star-C4 adsorbed on Rh(211), star-C4: three bare carbon atoms around a fourth | RPBE//rev-vdW-DF2 (remark: the same calculation in rev-vdW-DF2 missed its lab check) | ΔE$_{f}$ [CH$_{4}$(g)/H$_{2}$(g) reference] 7.97 eV
β-Si$_{3}$N$_{4}$ in P6$_{3}$/m, carbon-on-nitrogen substitution adjacent to oxygen in an interstitial position, lowest-energy structure taken separately for each charge | r2SCAN (remark: not checked against measurements) | lowest eigenvalue of the elastic dipole tensor in charge state +1, with the Fermi level at the VBM (positive for lattice expansion) 7.5 eV | middle eigenvalue of the elastic dipole tensor, charge state +1, E$_{F}$ at the valence band maximum (positive for lattice expansion) 23.0 eV | maximum principal elastic dipole, charge +1, E$_{F}$ − E$_{VBM}$ = 0 (positive for expansion) 29.4 eV
monoclinic ZnGaInO$_{4}$ in P2/m, aluminum-on-gallium substitution adjacent to a zinc vacancy, Ga and Zn ordered in rows, charge -1, spin 1/2, about C1 symmetry, nucleus: Ga with 4 O at 1.83 to 1.89 Å, 2.39 Å from the atom with the most spin | PBEsol on HSE06 geometries (remark: this charge is never the stable one; the isotropic part lacks core polarization) | A$_{iso}$(⁶⁹Ga) -34.4 MHz | dipolar hyperfine coupling T(⁶⁹Ga) (A∥ = A$_{iso}$ + 2T) 0.75 MHz
2H-MoSe$_{2}$ in P6$_{3}$/mmc, copper in an interstitial position | DD-RSH-CAM (remark: a lower state may be missing; this method missed its lab check) | upper limit of the stable charge-state range 1 e | q$_{min}$ (lowest stable charge state) 0.00 e
a-Al$_{2}$O$_{3}$ slab with 7.2 surface OH per nm², MoO2Cl2 adsorbed on a full inhibitor layer of dichlorodimethylsilane (bound by SiMe2Cl2 + H* → SiC2H6Cl* + HCl; 3.6 per nm²), less one molecule per cell,, slab cell with a surface area of 1.11 nm² | optB88-vdW//r2SCAN+rVV10 (remark: not checked against measurements; one patch of a glass that a learned potential made; the slab has a lower form) | molecular E$_{ads}$, negative for exothermic adsorption -0.80 eV
hydroxylated α-cristobalite SiO$_{2}$(101) (single silanols, 4.9 OH/nm²), C atom (in C5H7HfO2; bonded to H, 2 C and Hf; one of 5 alike) of the adsorbed product of the step O-Hf(C5H5)(NMe2)(OH)* + H2O → O-Hf(C5H5)(OH)2* + HNMe2 (earlier: HfCp(NMe2)3 binds at O-H and loses NMe2 as HNMe2, then H2O replaces the grafted group's NMe2 with OH, releasing HNMe2), θ = 0.61 nm⁻² | r2SCAN on r2SCAN+rVV10 geometries (remark: the product may have lower forms) | Bader charge on C in the ground state -0.24 e | final-state Bader charge of C, including the core-hole charge -1.30 e | gain in QTAIM electron population of the adsorbate due to the core hole (exaggerates the charge transfer) 0.10 | highest minus lowest initial-state C 1s core-level shift (CLS) among like atoms 0.07 eV
reactant complex of the gas-phase abstraction Ru(dmbd)(CO)3 + CH3 → Ru(CH3C(CH2)C(CH2)CH2)(CO)3 + CH4, doublet; dmbd: 2,3-dimethylbutadiene | PBE0-D3(BJ)//ωB97X-D3(BJ) (remark: not checked against measurements) | H − H(separated reactants) at 298 K -6.1 kJ mol⁻¹
CH$_{3}$/Al$_{3}$Sc(111), Al/Sc-terminated surface, lateral cell area: 1.16 nm² | RPBE//rev-vdW-DF2 (remark: not checked against measurements) | average adsorption energy per adsorbate at a coverage of 0.9 nm⁻² (negative if bound) -1.65 eV | average adsorption energy per adsorbate at a coverage of 3.4 nm⁻² (negative if bound) -1.67 eV | average adsorption energy per adsorbate at a coverage of 5.2 nm⁻² (negative if bound) -1.55 eV | average adsorption energy per adsorbate at a coverage of 6.9 nm⁻² (negative if bound) -1.48 eV | average adsorption energy per adsorbate at a coverage of 8.6 nm⁻² (negative if bound) -1.32 eV | average adsorption energy per adsorbate at a coverage of 10.3 nm⁻² (negative if bound) -1.21 eV
clean tetragonal SrTiO$_{3}$(001) with SrO as the outermost layer, etch step *OH + *OH → *O + H2O(g) (H2O forming from OH and a neighbouring OH; once the site has reacted with 2 HF), A = 1.21 nm² per surface cell | rev-vdW-DF2//r2SCAN+rVV10 (remark: not checked against measurements; other bonds change too; the initial surface may have a lower form) | ΔE to separated products, best site found 1.69 eV
wurtzite AlN with 16.7% Gd on the cation sublattice, (0001) epitaxial film, biaxial strain of +1%, alloy modelled by one Al$_{40}$Gd$_{8}$N$_{48}$ SQS, spatially uniform P reversal passing through hexagonal BN-like layers | HSE06 on r2SCAN+rVV10 geometries (remark: 4f levels left out) | theoretical bandgap energy (at the transition state) 3.01 eV
supported Mo_4 cluster on bare MgO(100), unreacted with the surface | PBEsol (remark: the same calculation in r2SCAN+rVV10 missed its lab check; the heaped form may be barely stable, or a saddle) | energy of the heaped or upright form less the flat-lying form 0.79 eV
In-Ga-Zn oxide (amorphous, 3:1:2 metal atomic ratio), 96 O atoms, undefected host, quenched structure no. 4 | HSE06 on r2SCAN geometries (remark: such values missed their lab check; a learned potential made the glass) | absolute oxygen-17 quadrupolar coupling C_Q averaged over all oxygen atoms 3.48 MHz | average magnitude of C_Q(¹⁷O) for the 34 O atoms bonded to 3 metals 4.87 MHz | average magnitude of C_Q(¹⁷O) for the 61 O atoms bonded to 4 metals 2.74 MHz
H adsorbed on the Al-terminated γ-TiAl(110) surface | rev-vdW-DF2 | shortest H–Al bond length between adsorbate and surface 1.89 Å | shortest H–Ti bond length between adsorbate and surface 1.91 Å
SiGe (space group F-43m) doped with 3.7×10²⁰ cm⁻³ Al occupying 1.56% of the Si sublattice, chemically ordered alloy, periodic neutral impurities, r2SCAN lattice of the undoped host, spin-orbit coupling neglected | LAK on r2SCAN geometries (remark: not checked against measurements) | E$_{F}$ depth below E$_{V}$ (undoped host in the RBA, same hole density p) 0.187 eV | N(E$_{F}$) of the undoped host with rigid bands at the same hole concentration 3.1e+21 per eV per cm³
gaseous SiH3(NEtMe)⁺, doublet, cation of: (ethylmethylamino)silane | ωB97X-D3(BJ) | zero-point energy 3.696 eV
reaction Ru(PhEt)(chd)* + O* → Ru(cyclo[CH2CHCHCHCHCH])(PhEt)* + OH* on Ru(10-15), PhEt: ethylbenzene, chd: 1,3-cyclohexadiene | harmonic transition-state theory on r2SCAN+rVV10//rev-vdW-DF2 (remark: the same calculation in rev-vdW-DF2 missed its lab check on barriers; a bond is so stretched that an adsorbate may be little more than its pieces; the barrier may be far too high, as the path may not begin at the reactant's lowest pose) | log10 of the site-normalized forward rate constant in s⁻¹ at unit coverages, 200 °C -2.1 | log10 of the site-normalized forward rate constant in s⁻¹ at unit coverages, 300 °C 0.6 | log10 of the site-normalized forward rate constant in s⁻¹ at unit coverages, 400 °C 2.4
monoclinic ZrO$_{2}$, carbon-on-oxygen substitution adjacent to a nitrogen-on-oxygen substitution, lowest-energy structure taken separately for each charge | DD-r2SCAN (remark: not checked against measurements) | trace of the relaxation volume tensor for q = +1, E$_{F}$ at the VBM 2.1 Å3 | V$_{rel}$ (q = +1, E$_{F}$ = CBM) 2.4 Å3 | change in formation energy per unit tensile biaxial strain in the (001) plane for charge state +1 with the Fermi level at the valence band maximum 50 meV/% | rate of change of formation energy with axial tensile strain, stress applied along [100] only, charge +1, electron chemical potential at the valence band maximum -13 meV/%
clean Si(001)-2×1, strained by −3.0% in its plane, reaction Si2H6(g) → SiH3* + SiH3* (dissociative adsorption; the two halves go to facing atoms of two dimer rows) at whichever two nearby dimer atoms give the lowest path (bare Si and bare Si), 2.22 nm² cell | transition-state theory on r2SCAN+rVV10 (remark: this method missed its lab check on barriers; a state with two lone dangling bonds may have a lower, spin-polarized form) | log rate (base 10, s⁻¹ per free site) with the gas at 1 Torr as the initial state, at 400 °C 1.8 | log rate (base 10, s⁻¹ per free site) with the gas at 1 Torr as the initial state, at 600 °C 1.8 | log rate (base 10, s⁻¹ per free site) with the gas at 1 Torr as the initial state, at 800 °C 1.9 | log rate (base 10, s⁻¹ per free site) with the gas at 1 Torr as the initial state, at 1000 °C 2.0 | log10 of the surface reaction rate constant in s⁻¹, starting from the adsorbed state, at 400 °C 8.1 | log10 of the surface reaction rate constant in s⁻¹, starting from the adsorbed state, at 600 °C 9.1
2-atom Au cluster on bare NiSi(010), in the setting Pnma, whose b is the shortest axis, most stable structure found, including reactions with the surface | r2SCAN+rVV10 (remark: may include a change of the surface itself; it reacts with the surface, and a lower structure may well be missing; the thin slab distorts; the surface is metastable, as it has a lower form) | d$_{min}$(Au-Au) in the cluster 2.93 Å | shortest adsorbate–Si(surface) distance 2.39 Å | sum of the Bader charges of the cluster atoms -1.21 e | Σm_Hirshfeld over the cluster atoms (spin only) 0.0 μ_B | energy to detach the cluster from the support with its shape held frozen (positive if bound) 6.36 eV
reaction AlHCl2(g) → AlCl2(g) + H(g) | PBE0-D3(BJ)//ωB97X-D3(BJ) (remark: not checked against measurements) | dissociation energy at 0 K 3.35 eV
In$_{2}$O$_{3}$ in the amorphous phase, metal with a share of the trapped electrons at interstitial H (charge -1; with two electrons trapped on metals) | HSE06 ΔSCF on r2SCAN geometries (remark: not checked against measurements; a learned potential made the glass; most sites may ionize in a larger cell; some sites aren't minima in HSE06; most sites include a lasting rearrangement of the glass; most sites are probably less stable than at charge +1) | 1σ spread of the In 3d core-level binding-energy shift over 29 sites where that atom is In 0.24 eV
polar orthorhombic (Pca21) Hf0.5Zr0.5O2 with Si on 6.25% of the cation sites, (111) film at 0% biaxial strain, one quasi-random Hf15Zr15Si2O64 cell | r2SCAN+rVV10 (remark: not checked against measurements) | average clamped static dielectric constant 24.7 | low-frequency dielectric constant along the growth direction at constant strain 25.2 | orientationally averaged ε$_{∞}$ 4.77 | static dielectric constant along the long a axis at fixed strain 18.8 | static dielectric constant along b at fixed strain 27.1 | κ along the polar axis c (static, fixed strain) 28.2
alpha-GaN, ruthenium-on-gallium substitution, spin state with total moment 1 μB for defect charge +2 and 0 μB for defect charge +1 | r2SCAN (remark: such barriers missed their lab check, and real ones can be far lower) | classical activation energy for electron capture at charge +2, from the CC diagram 1.83 eV | Marcus activation energy for electron capture by the defect in charge state +2 1.92 eV | classical hole capture barrier at charge +1 from the configuration coordinate diagram 0.03 eV | non-radiative hole-capture barrier by Marcus theory, starting from charge state +1 0.03 eV
zinc blende InP in F$\bar{4}$3m, oxygen-on-phosphorus substitution, electrically neutral, paramagnetic with 1 unpaired e⁻ | HSE06 (partly with r2SCAN force constants) + T-matrix and Boltzmann transport (remark: the same calculation in r2SCAN missed its lab check; leaves out scattering by the defect's spin or reorientation) | defect concentration at which κ$_{latt}$(300 K) is 10% below its defect-free value 1.7e+19 per cm³ | defect concentration at which κ$_{latt}$(300 K) is 50% below its defect-free value 2.6e+20 per cm³